Computed values

When PtNiBiO6 (space group P42nm) is calculated with r²SCAN+U, the elastic modulus c11 is 203 GPa, the elastic modulus c12 is 171 GPa, the elastic modulus c13 is 131 GPa, the elastic modulus c33 is 371 GPa, the elastic modulus c44 is 73.9 GPa and the elastic modulus c66 is 157 GPa.